At the DFT-r2SCAN level, cubic Fe1 Zn7 (Fm-3m, No. 225) shows a largest atomic moment of 2.75 μB, a magnetisation of 0.27 T, a size of the spin polarisation at Fermi level of 0.00 % and a lead of parallel spins over the best other order of 11 meV per magnetic atom.